Relaxed structures from a DFT study of N on O's site near the interface of SiO2 on Si3N4

They can include metastable forms and reference structures, such as a clean host or a free molecule. Learned potentials proposed many of the starting structures, and made any amorphous part.

A periodic cell (H11N82O74Si97, net moment 1 μB), relaxed in HSE06:
264
Lattice="11.3 0 0 0 11.3 0 0.0291 0.0511 25.4063" pbc="T T T"
O 6.311 10.149 0.147
N 1.801 6.475 0.316
Si 6.881 8.631 0.26
Si 3.223 9.738 0.309
O 10.515 10.594 0.33
O 9.019 5.903 0.356
N 10.725 7.875 0.434
Si 9.642 2.252 0.696
O 5.007 5.926 0.798
N 4.207 8.387 0.83
O 11.093 2.947 0.942
N 1.688 9.265 0.877
Si 1.156 2.012 1.057
Si 6.137 4.805 1.084
N 3.786 11.152 1.092
N 8.312 3.099 1.293
Si 3.492 3.833 1.306
Si 5.517 10.917 1.288
Si 10.019 6.622 1.405
N 6.277 1.045 1.621
O 2.563 2.545 1.649
N 5.098 3.518 1.72
N 9.273 0.874 1.833
N 6.636 7.973 1.844
Si 10.63 11.131 1.89
N 11.225 5.521 1.992
Si 1.547 6.145 1.956
Si 7.784 1.602 2.079
N 0.686 0.885 2.224
N 2.728 4.966 2.318
N 7.124 5.287 2.428
Si 5.046 8.433 2.389
Si 1.316 9.198 2.572
Si 5.528 2.165 2.721
Si 8.048 3.899 2.801
N 5.216 10.072 2.809
N 9.161 7.107 2.896
H 10.284 9.052 2.938
N 10.994 9.772 2.855
Si 3.764 11.03 2.885
Si 7.405 6.925 2.957
N 1.495 7.548 3.07
N 7.085 2.555 3.412
Si 10.996 4.624 3.445
H 3.627 6.911 3.478
N 2.392 10.189 3.511
N 4.312 1.277 3.629
N 0.891 3.428 3.729
N 9.506 3.855 3.732
N 4.414 7.501 3.697
Si 0.718 1.698 3.829
Si 2.396 4.242 3.834
H 9.736 1.873 4.096
N 10.475 1.288 4.451
Si 9.666 6.716 4.531
N 11.174 5.999 4.634
N 6.834 7.377 4.582
N 2.43 5.668 4.717
Si 1.357 6.918 4.716
N 1.968 1.143 4.902
N 3.44 3.526 4.986
Si 3.532 1.864 5.102
N 8.45 5.555 5.11
Si 1.9 10.718 5.097
H 7.426 2.466 5.197
Si 5.253 7.206 5.161
Si 9.044 4.021 5.451
N 0.333 10.413 5.671
Si 10.29 0.309 5.778
N 9.274 7.777 5.843
Si 7.796 6.846 5.921
N 8.072 2.713 5.955
Si 3.316 4.988 5.952
N 4.876 5.664 6.017
N 1.87 7.692 6.205
N 3.077 10.14 6.237
N 8.928 10.68 6.27
H 10.867 4.993 6.361
H 5.557 10.668 6.422
N 10.188 4.298 6.648
N 5.073 8.273 6.553
N 4.184 1.533 6.679
Si 3.364 8.521 6.793
Si 9.302 9.083 6.889
Si 4.285 11.13 6.968
N 10.737 0.848 7.317
N 2.289 5.166 7.363
Si 5.8 5.269 7.428
N 7.01 6.552 7.393
Si 0.361 10.637 7.377
Si 7.478 2.488 7.545
N 6.072 3.541 7.646
Si 1.841 6.789 7.735
N 7.701 9.159 7.731
Si 7.986 10.893 7.742
Si 6.335 8.133 7.847
N 6.803 0.869 7.911
N 10.765 9.282 7.945
N 1.638 0.206 8.137
Si 4.686 2.545 8.082
Si 10.265 3.792 8.239
N 0.598 3.154 8.269
N 3.175 7.688 8.321
Si 0.541 1.492 8.408
N 8.937 2.713 8.5
Si 1.968 4.063 8.624
N 4.22 10.844 8.694
N 4.914 5.541 8.846
N 3.277 3.088 8.876
N 0.595 6.95 8.933
Si 5.669 0.369 9.229
N 8.883 11.159 9.18
Si 0.248 8.602 9.294
Si 4.309 7.014 9.435
Si 2.599 10.969 9.428
N 5.628 8.145 9.458
Si 9.416 1.455 9.573
N 10.232 4.858 9.581
H 5.286 4.984 9.604
N 5.101 1.857 9.702
N 1.698 9.547 9.858
N 11.095 1.263 9.965
H 9.384 4.833 10.126
N 1.72 4.833 10.155
Si 0.257 5.741 10.195
N 6.475 10.647 10.289
Si 3.571 2.296 10.409
N 2.414 0.994 10.66
Si 8.059 11.179 10.67
Si 5.88 9.137 10.836
N 10.913 8.679 10.885
N 8.449 1.575 10.969
N 3.875 6.491 11.028
H 8.808 7.036 11.034
Si 2.937 5.022 11.343
Si 0.657 0.858 11.365
Si 1.181 9.21 11.456
N 3.674 3.474 11.705
N 11.179 6.252 11.832
Si 9.981 7.535 11.763
O 7.061 8.744 11.914
N 4.485 9.168 11.905
N 8.715 10.759 12.225
Si 3.774 7.635 12.311
N 0.957 10.675 12.265
N 2.048 8.015 12.39
Si 9.09 1.171 12.481
N 10.795 1.592 12.588
O 2.243 5.418 12.77
O 5.603 4.736 12.944
Si 1.164 6.617 12.925
Si 7.45 9.937 12.993
N 6.1 11.06 13.022
Si 4.526 3.531 13.253
N 9.613 8.16 13.315
Si 4.625 10.239 13.303
H 10.185 8.972 13.519
O 3.278 11.121 13.501
O 5.41 2.238 13.585
O 8.044 1.644 13.655
N 4.66 7.054 13.751
Si 1.718 10.749 13.783
Si 6.516 1.145 13.942
Si 6.009 5.961 13.92
O 7.457 6.749 13.897
Si 0.118 1.88 14.13
O 1.166 3.098 14.213
O 0.848 6.889 14.503
Si 8.415 7.94 14.517
O 0.951 0.576 14.608
O 3.591 3.724 14.61
N 7.576 9.442 14.642
O 1.528 9.431 14.665
N 4.858 9.549 14.887
O 10.245 2.126 15.19
Si 4.524 7.924 15.239
O 6.192 5.166 15.332
Si 2.238 3.297 15.425
Si 1.538 8.029 15.447
O 6.405 0.533 15.455
Si 6.293 10.196 15.62
O 3.055 7.638 15.826
O 9.116 7.766 15.959
O 2.409 1.886 16.259
O 5.637 7.407 16.327
O 1.541 4.384 16.46
Si 6.334 5.979 16.718
Si 10.237 1.988 16.792
O 10.511 5.809 16.836
O 0.819 8.254 16.865
O 8.744 1.572 17.169
Si 9.304 6.8 17.238
O 6.153 9.975 17.231
O 0.08 0.966 17.278
O 7.829 6.107 17.333
Si 1.686 0.902 17.383
Si 0.216 4.674 17.395
O 10.585 3.374 17.499
O 1.964 10.581 17.491
O 5.48 5.147 17.766
Si 1.212 9.254 18.093
O 4.677 2.809 18.388
Si 7.967 1.8 18.555
O 7.267 3.261 18.618
Si 5.834 10.777 18.61
O 6.835 0.707 18.701
O 2.263 1.575 18.742
O 9.661 7.516 18.661
O 11.089 9.698 18.731
O 4.383 0.175 18.761
Si 5.794 3.924 18.756
O 0.584 5.078 18.9
Si 3.827 1.652 19.139
O 2.083 8.384 19.175
Si 9.978 8.849 19.551
O 9.04 1.497 19.713
O 8.556 9.57 19.782
O 6.032 9.836 19.919
O 5.71 4.629 20.2
O 3.816 6.569 20.245
Si 0.727 4.966 20.501
Si 2.48 7.479 20.481
O 3.921 2.118 20.683
O 1.837 3.815 20.735
O 1.291 6.441 20.921
Si 7.358 9.833 20.854
Si 4.811 5.613 21.113
O 10.608 8.761 21.056
Si 8.945 0.987 21.245
O 10.648 4.529 21.29
Si 3.119 3.235 21.526
O 7.647 11.316 21.493
O 10.217 0.069 21.611
O 2.831 8.501 21.692
O 8.923 2.408 22.029
O 3.971 4.537 22
O 5.759 6.518 22.034
O 7.245 8.694 22.001
Si 10.828 9.973 22.145
O 1.1 10.297 22.385
Si 10.024 3.532 22.452
O 2.632 2.433 22.815
Si 6.805 7.397 22.891
O 11.249 2.625 22.971
Si 2.17 9.227 22.965
O 8.089 6.475 23.27
O 10.102 9.48 23.5
Si 1.36 2.872 23.676
O 9.331 4.319 23.689
O 1.381 4.54 23.795
O 1.222 8.193 23.785
N 3.557 6.663 23.964
O 3.207 9.84 24.065
Si 8.338 5.359 24.433
N 6.136 7.781 24.418
Si 2.499 5.449 24.552
H 9.546 1.818 24.731
O 1.466 1.821 24.904
O 6.93 4.764 25.022
Si 9.965 9.28 25.092
O 3.366 4.219 25.16
Si 4.708 7.183 25.154
Si 1.074 8.003 25.372
O 8.454 8.899 25.389

A periodic cell (H11N82O74Si97, charge -1), relaxed in HSE06:
264
Lattice="11.3 0 0 0 11.3 0 0.0291 0.0511 25.4063" pbc="T T T"
O 8.414 8.877 0.003
O 6.31 10.173 0.141
Si 6.859 8.642 0.241
N 1.75 6.467 0.329
Si 3.217 9.736 0.303
O 10.512 10.615 0.328
O 9.016 5.908 0.373
N 10.711 7.899 0.452
Si 9.635 2.264 0.704
O 4.995 5.974 0.774
N 4.219 8.4 0.783
N 1.68 9.272 0.883
O 11.078 2.966 0.965
Si 1.156 2.051 1.071
Si 6.104 4.85 1.065
N 3.768 11.163 1.09
N 8.299 3.105 1.291
Si 3.467 3.872 1.3
Si 5.5 10.922 1.282
Si 10.01 6.639 1.413
N 6.257 1.054 1.621
O 2.55 2.579 1.699
N 5.078 3.547 1.714
N 9.26 0.885 1.843
N 6.631 7.992 1.836
Si 1.516 6.148 1.944
Si 10.624 11.147 1.885
N 11.193 5.528 2.019
Si 7.766 1.612 2.075
N 0.676 0.907 2.226
N 2.714 4.993 2.337
Si 5.023 8.427 2.34
N 7.104 5.305 2.423
Si 1.302 9.203 2.567
Si 5.505 2.187 2.704
Si 8.022 3.914 2.787
N 5.196 10.066 2.802
Si 7.388 6.945 2.942
N 9.144 7.122 2.907
H 10.272 9.073 2.93
N 10.983 9.793 2.861
Si 3.752 11.031 2.875
N 1.461 7.557 3.078
N 7.062 2.57 3.407
H 3.635 6.876 3.439
Si 10.971 4.633 3.457
N 2.376 10.198 3.512
N 4.3 1.284 3.626
N 9.478 3.864 3.733
N 4.395 7.497 3.67
Si 0.704 1.713 3.827
N 0.868 3.442 3.75
Si 2.376 4.255 3.832
H 9.718 1.87 4.081
N 10.461 1.304 4.458
Si 9.645 6.724 4.533
N 6.816 7.386 4.58
N 2.402 5.674 4.732
N 11.15 6.006 4.657
Si 1.334 6.927 4.709
N 1.95 1.154 4.908
N 3.423 3.535 4.987
Si 3.518 1.872 5.089
N 8.431 5.561 5.126
Si 5.23 7.216 5.137
Si 1.883 10.729 5.087
H 7.404 2.471 5.186
Si 9.019 4.022 5.443
N 0.317 10.423 5.673
Si 10.275 0.319 5.775
N 9.251 7.786 5.848
Si 3.299 4.994 5.948
Si 7.771 6.855 5.917
N 8.048 2.715 5.951
N 4.856 5.675 6.013
N 1.849 7.702 6.207
N 3.054 10.15 6.241
H 10.847 4.984 6.341
N 8.912 10.691 6.271
H 5.539 10.675 6.424
N 5.049 8.28 6.543
N 10.173 4.287 6.638
N 4.167 1.541 6.678
Si 3.342 8.528 6.784
Si 9.28 9.091 6.885
Si 4.264 11.139 6.963
N 10.717 0.854 7.32
N 2.277 5.173 7.369
Si 5.781 5.281 7.42
N 6.989 6.564 7.395
Si 0.344 10.644 7.374
Si 7.457 2.497 7.538
N 6.053 3.551 7.646
Si 1.826 6.796 7.729
N 7.677 9.171 7.731
Si 7.967 10.902 7.737
Si 6.31 8.143 7.833
N 6.785 0.877 7.911
N 10.746 9.291 7.948
N 1.62 0.214 8.14
Si 4.668 2.552 8.075
Si 10.247 3.797 8.23
N 0.581 3.16 8.273
N 3.158 7.697 8.319
Si 0.523 1.498 8.406
N 8.916 2.722 8.499
Si 1.952 4.069 8.622
N 4.203 10.852 8.694
N 4.896 5.548 8.842
N 3.259 3.092 8.876
N 0.582 6.956 8.934
Si 5.652 0.378 9.224
N 8.864 11.168 9.179
Si 0.234 8.608 9.288
Si 4.29 7.022 9.427
Si 2.584 10.975 9.424
N 5.608 8.154 9.452
Si 9.4 1.463 9.568
N 10.217 4.864 9.575
H 5.272 4.991 9.599
N 5.085 1.865 9.701
N 1.685 9.553 9.857
N 11.078 1.269 9.965
H 9.361 4.858 10.106
N 1.702 4.836 10.157
Si 0.242 5.746 10.189
N 6.455 10.658 10.29
Si 3.556 2.301 10.405
N 2.399 0.999 10.662
Si 8.04 11.188 10.666
Si 5.863 9.145 10.828
N 10.9 8.684 10.882
N 8.435 1.583 10.969
N 3.859 6.496 11.023
H 8.795 7.044 11.031
Si 2.922 5.026 11.339
Si 0.644 0.862 11.361
Si 1.169 9.214 11.452
N 3.659 3.479 11.704
N 11.164 6.256 11.829
Si 9.97 7.541 11.758
O 7.046 8.75 11.905
N 4.471 9.172 11.903
N 8.7 10.764 12.22
Si 3.762 7.638 12.304
N 0.943 10.678 12.263
N 2.035 8.019 12.387
Si 9.077 1.175 12.478
N 10.781 1.594 12.588
O 2.23 5.423 12.768
O 5.593 4.738 12.933
Si 1.15 6.621 12.921
Si 7.437 9.939 12.987
N 6.087 11.063 13.02
Si 4.514 3.535 13.249
N 9.605 8.167 13.31
Si 4.614 10.239 13.302
H 10.175 8.981 13.512
O 3.265 11.118 13.503
O 5.399 2.241 13.582
O 8.032 1.647 13.654
N 4.654 7.056 13.74
Si 1.703 10.746 13.781
Si 6.504 1.147 13.941
Si 6.006 5.965 13.905
O 7.452 6.756 13.871
Si 0.109 1.882 14.129
O 1.162 3.095 14.206
O 0.833 6.89 14.499
Si 8.407 7.94 14.511
O 0.936 0.574 14.604
O 3.582 3.728 14.607
N 7.568 9.443 14.636
O 1.51 9.429 14.662
N 4.851 9.547 14.884
O 10.239 2.133 15.191
Si 4.517 7.921 15.231
O 6.207 5.169 15.311
Si 2.229 3.294 15.425
Si 1.526 8.027 15.446
O 6.394 0.532 15.452
Si 6.286 10.194 15.62
O 3.047 7.634 15.81
O 9.105 7.75 15.951
O 2.402 1.879 16.249
O 5.63 7.399 16.314
O 1.529 4.38 16.456
Si 6.326 5.969 16.708
Si 10.235 1.981 16.793
O 10.498 5.8 16.849
O 0.818 8.244 16.868
O 8.743 1.56 17.163
Si 9.292 6.797 17.244
O 6.156 9.968 17.228
O 0.078 0.954 17.265
O 7.814 6.107 17.334
Si 1.684 0.888 17.377
Si 0.211 4.669 17.409
O 10.585 3.365 17.503
O 1.963 10.567 17.479
O 5.452 5.121 17.72
Si 1.228 9.236 18.103
O 4.664 2.8 18.393
Si 7.961 1.805 18.547
O 7.254 3.26 18.577
Si 5.837 10.773 18.61
O 4.381 0.162 18.738
O 6.832 0.707 18.688
O 2.258 1.559 18.733
Si 5.78 3.924 18.744
O 9.648 7.527 18.656
O 11.106 9.685 18.74
O 0.59 5.068 18.907
Si 3.822 1.634 19.14
O 2.11 8.367 19.166
Si 9.977 8.855 19.558
O 9.034 1.524 19.708
O 8.563 9.599 19.76
O 6.042 9.843 19.921
O 5.729 4.654 20.163
O 3.833 6.567 20.282
Si 0.753 4.964 20.515
Si 2.5 7.477 20.502
O 3.913 2.065 20.685
O 1.878 3.824 20.722
O 1.295 6.449 20.911
Si 7.375 9.851 20.854
Si 4.85 5.616 21.141
O 10.588 8.76 21.065
Si 8.96 1.005 21.242
O 10.669 4.529 21.292
O 7.652 0.043 21.477
Si 3.148 3.219 21.528
O 10.222 0.069 21.59
O 2.817 8.533 21.682
O 5.896 6.518 21.94
O 8.96 2.416 22.035
O 4.058 4.472 21.971
O 7.291 8.723 22
Si 10.823 9.976 22.155
O 1.091 10.294 22.382
Si 10.051 3.55 22.474
O 2.639 2.44 22.817
Si 6.84 7.414 22.886
O 11.28 2.669 23.011
Si 2.162 9.22 22.979
O 8.135 6.511 23.288
O 10.079 9.505 23.505
Si 1.404 2.962 23.694
O 9.327 4.331 23.695
O 1.432 4.618 23.735
N 3.645 6.63 23.843
O 1.186 8.216 23.796
O 3.183 9.875 24.063
Si 8.34 5.38 24.441
N 6.149 7.805 24.39
Si 2.573 5.565 24.495
H 9.551 1.825 24.741
O 1.492 1.901 24.923
O 6.932 4.782 25.022
Si 4.656 7.174 25.023
Si 9.953 9.294 25.101
O 3.306 4.244 25.17
Si 1.069 7.994 25.383
